Computed values

Compound & Space group & Case & Functional & Result \\
\hline
cubic tantalum(III) nitride & #225 & freestanding nanowire (growth direction [100], diameter 0.74 nm), Ta9N9 per period, 18 atoms in total & DFT (r2SCAN) & fraction of bulk bonds broken in the ideal cut (bond cutoff 2.64 Å) 22 %; fraction of atoms with CN < CN_bulk in the ideal bulk-truncated structure 89 % \\
Ti & P63/mmc & free-standing 0.44 nm diameter [0001] nanowire, 4 atoms per repeat & DFT (r2SCAN) & fraction of bulk bonds broken in the ideal cut (bond cutoff 3.45 Å) 62 %; fraction of atoms with CN < CN_bulk in the ideal bulk-truncated structure 100 % \\
trigonal Pd2Al3 & #164 & freestanding nanowire (growth direction [0001], diameter 0.63 nm), Al6Pd4 per period, 10 atoms in total & DFT (r2SCAN) & fraction of bulk bonds broken in the ideal cut (bond cutoff 3.08 Å) 43 %; fraction of atoms with CN < CN_bulk in the ideal bulk-truncated structure 100 % \\
Re & P63/mmc & free-standing 0.45 nm diameter [2-1-10] nanowire, 3 atoms per repeat & DFT (r2SCAN) & fraction of bulk bonds broken in the ideal cut (bond cutoff 3.29 Å) 56 %; fraction of atoms with CN < CN_bulk in the ideal bulk-truncated structure 100 % \\
cubic metallic silver & #225 & freestanding nanowire (growth direction [110], diameter 2.29 nm), 69 atoms per unit cell & DFT (r2SCAN) & fraction of bulk bonds broken in the ideal cut (bond cutoff 3.48 Å) 11 %; fraction of atoms with CN < CN_bulk in the ideal bulk-truncated structure 38 % \\
tetragonal Ru2Al3 & #139 & freestanding nanowire (growth direction [100], diameter 1.34 nm), Al19Ru13 per period, 32 atoms in total & DFT (r2SCAN) & fraction of bulk bonds broken in the ideal cut (bond cutoff 3.18 Å) 19 %; fraction of atoms with CN < CN_bulk in the ideal bulk-truncated structure 62 % \\